DFT results

Crystal	Symmetry	Case	Method	Ground-state Bader charge of O [e]
beta-Si3N4	P63/m, #176	oxygen–oxygen defect pair (O_i–O_i), charge -2, on the N site with 3 Si at 1.73 to 1.74 Å, atom: O with 3 Si at 1.67 to 2.00 Å, part of the defect	r2SCAN	-1.64